{"compound": "HNMe2 adsorbed on α-cristobalite SiO2(101) with 4.9 Cl per nm²", "system": "coverage 0.61 per nm², intact", "method": "HSE06-D3//r2SCAN+rVV10", "remark": "not checked against measurements", "adsorption energy (negative if bound) [eV]": -0.34}
{"compound": "GaMe3 adsorbed on chlorinated α-Al2O3(0001), with 5.1 terminal Cl and 5.1 bridging OH per nm²", "system": "coverage 0.73 per nm², intact", "method": "rev-vdW-DF2//r2SCAN+rVV10", "remark": "not checked against measurements", "adsorption energy (negative if bound) [eV]": -0.35}
{"compound": "HCN/Ni₂Al₃(101̄1) (Al-terminated)", "method": "rev-vdW-DF2", "remark": "this method missed its lab check", "adsorption energy E_ads (negative = bound) [eV]": -2.47, "reaction energy to form it from the gases CH₄, NH₃ and H₂ [eV]": 0.74}
{"compound": "Al(CH3CH(CH2)CH3)2(MeCp) adsorbed on Al-terminated D023-ZrAl3(110)", "method": "RPBE//rev-vdW-DF2", "remark": "the same calculation in rev-vdW-DF2 missed its lab check", "adsorption energy E_ads (negative = bound) [eV]": 0.52, "formation energy with Al(s), CH₄(g) and H₂(g) as reference states [eV]": 14.15}
{"compound": "SiHCl₃ adsorbed on Si-terminated NbSi₂(101̄2) precovered with 5.2 I per nm²", "system": "1.53 nm² cell", "method": "rev-vdW-DF2", "remark": "this method missed its lab check on clean surfaces; the surface itself rearranges", "adsorption energy E_ads (negative = bound) [eV]": -0.52}
{"compound": "MgCp2 adsorbed on Ge(100)-(2×1), with one OH and one H on each dimer, and every OH on the same side of the row", "system": "coverage 0.78 per nm², intact", "method": "ωB97M-V//r2SCAN+rVV10", "remark": "not checked against measurements; partly dissociated, with a bond stretched by over 18%", "adsorption energy (negative if bound) [eV]": -1.11}
{"compound": "atomic Cl adsorbed on Co/Si-terminated CoSi(100) precovered with 1.9 (Cp) per nm²", "system": "1.56 nm² cell", "method": "r2SCAN+rVV10//rev-vdW-DF2", "remark": "the same calculation in rev-vdW-DF2 missed its lab check on clean surfaces; the slab's lower magnetic state isn't used", "adsorption energy E_ads (negative = bound) [eV]": -3.60}
{"compound": "NO adsorbed on Ir(111) precovered with 7.8 Cl per nm²", "system": "1.03 nm² cell", "method": "rev-vdW-DF2", "remark": "this method missed its lab check on clean surfaces; the layer rearranges into a higher form than its reference, and a lower one may exist; the search may have missed a lower arrangement of the layer", "adsorption energy E_ads (negative = bound) [eV]": -1.92, "adsorption energy relative to that on the clean surface (positive = destabilized) [eV]": 0.31}
{"compound": "Al(N(CH3)2)3 adsorbed on Al-terminated RuAl(100) precovered with 16.1 O per nm²", "system": "1.61 nm² cell", "method": "RPBE//rev-vdW-DF2", "remark": "the same calculation in rev-vdW-DF2 missed its lab check on clean surfaces; the surface itself rearranges; the layer rearranges into a lower form than its reference; may include a further rebuilding of the surface", "adsorption energy E_ads (negative = bound) [eV]": -1.31, "adsorption energy relative to that on the clean surface (positive = destabilized) [eV]": -0.16}
{"compound": "CoCp(CO)2 adsorbed on hydroxylated β-Ga2O3(010), with 5.8 terminal OH and 5.8 bridging OH per nm²", "system": "coverage 0.73 per nm², intact", "method": "HSE06-D3//r2SCAN+rVV10", "remark": "not checked against measurements", "adsorption energy (negative if bound) [eV]": -0.78}
{"compound": "Al(CH₃)₃ on Al/Ni-terminated NiAl(110) + 1.2 iPr-dad/nm² precoverage", "system": "1.64 nm² cell, iPr-dad: 1,4-diisopropyl-1,4-diazabutadiene", "method": "optB88-vdW//rev-vdW-DF2", "remark": "the same calculation in rev-vdW-DF2 missed its lab check on clean surfaces", "adsorption energy E_ads (negative = bound) [eV]": -1.17}
{"compound": "O2 adsorbed on Si-terminated tetragonal WSi2(112) precovered with 12.9 O per nm²", "system": "1.24 nm² cell", "method": "RPBE//rev-vdW-DF2", "remark": "the same calculation in rev-vdW-DF2 missed its lab check on clean surfaces; the surface itself rearranges; the layer rearranges into a higher form than its reference, and a lower one may exist; it may split as it lands; may include a further rebuilding of the surface", "adsorption energy E_ads (negative = bound) [eV]": -1.93}
{"compound": "atomic Cl adsorbed on Ru/Si-terminated CsCl-type RuSi(110) precovered with 8.2 Cl per nm²", "system": "0.97 nm² cell", "method": "rev-vdW-DF2", "remark": "this method missed its lab check on clean surfaces; the surface itself rearranges; the layer rearranges into a higher form than its reference, and a lower one may exist; the layer has a lower arrangement that the search missed; the search may have missed a lower arrangement of the layer", "adsorption energy E_ads (negative = bound) [eV]": -2.33, "adsorption energy relative to that on the clean surface (positive = destabilized) [eV]": 0.71}
{"compound": "AlCl3 adsorbed on Al-terminated θ-CuAl2(001) precovered with 1.1 iPr-amd per nm²", "system": "1.83 nm² cell, iPr-amd: N,N'-diisopropylacetamidinate", "method": "optB88-vdW//rev-vdW-DF2", "remark": "the same calculation in rev-vdW-DF2 missed its lab check on clean surfaces", "adsorption energy E_ads (negative = bound) [eV]": -2.16}
{"compound": "HNMe2 adsorbed on bare GaP(110)", "system": "coverage 0.80 per nm², intact", "method": "HSE06-D3//r2SCAN+rVV10", "remark": "the same calculation in r2SCAN+rVV10 missed its lab check", "adsorption energy (negative if bound) [eV]": -1.64}
{"compound": "AlMe2(OiPr) adsorbed on fluorinated rutile TiO2(110), with 5.2 terminal F and 5.2 bridging F per nm²", "system": "coverage 0.87 per nm², intact", "method": "RPBE-D3//r2SCAN+rVV10", "remark": "not checked against measurements; depends on the slab's thickness; counts from the monomer, though the vapour can be largely dimers; the surface is metastable, as it has a lower form; at best metastable, as a reacted form is lower in r2SCAN+rVV10; a bond of the surface opens", "adsorption energy (negative if bound) [eV]": -1.52}
{"compound": "SiMe3Cl adsorbed on hydroxylated monoclinic ZrO2(-111), with 2.3 terminal OH, 2.3 bridging OH and 2.3 H2O per nm²", "system": "coverage 0.75 per nm², intact", "method": "HSE06-D3//r2SCAN+rVV10", "remark": "not checked against measurements; at best metastable, as a reacted form is lower in r2SCAN+rVV10", "adsorption energy (negative if bound) [eV]": -0.79}
{"compound": "MoF₆ on the (321) surface of molybdenum precovered with 10.8 fluorine atoms per nm²", "system": "1.11 nm² cell", "method": "optB88-vdW//rev-vdW-DF2", "remark": "the same calculation in rev-vdW-DF2 missed its lab check on clean surfaces; it may split as it lands", "adsorption energy E_ads (negative = bound) [eV]": -1.03}
{"compound": "BF₃ on amorphous HfO₂ (6.7 F per nm²)", "system": "coverage 0.84 per nm², intact", "method": "r2SCAN+rVV10", "remark": "not checked against measurements; one small patch, and a learned potential made the glass; the surface is metastable, as it has a lower form", "adsorption energy (negative if bound) [eV]": -1.69}
{"compound": "adsorbed CO on clean InAs(110)", "system": "coverage 0.64 per nm², intact", "method": "rev-vdW-DF2//r2SCAN+rVV10", "remark": "the same calculation in r2SCAN+rVV10 missed its lab check", "adsorption energy (negative if bound) [eV]": -0.27}
{"compound": "C2H2 adsorbed on Al/Co-terminated CoAl(110) precovered with 4.4 CO per nm²", "system": "0.91 nm² cell", "method": "rev-vdW-DF2", "remark": "this method missed its lab check on clean surfaces", "adsorption energy E_ads (negative = bound) [eV]": -2.98, "adsorption energy relative to that on the clean surface (positive = destabilized) [eV]": 0.08}
{"compound": "CF4 adsorbed on bare Pd(111)", "system": "coverage 0.95 per nm², intact", "method": "rev-vdW-DF2", "remark": "the same calculation in r2SCAN+rVV10 missed its lab check", "adsorption energy (negative if bound) [eV]": -0.16}
{"compound": "OH adsorbed on fluorinated MgO(111) with 13.1 bridging F per nm²", "system": "coverage 1.09 per nm², intact", "method": "HSE06-D3//r2SCAN+rVV10", "remark": "not checked against measurements", "adsorption energy (negative if bound) [eV]": -0.12}
{"compound": "HCOOH on hydroxylated bixbyite In₂O₃(111) with 3.4 bridging OH per nm²", "system": "coverage 0.56 per nm², intact", "method": "r2SCAN+rVV10", "remark": "not checked against measurements; at best metastable, as a reacted form is lower in r2SCAN+rVV10", "adsorption energy (negative if bound) [eV]": -1.24}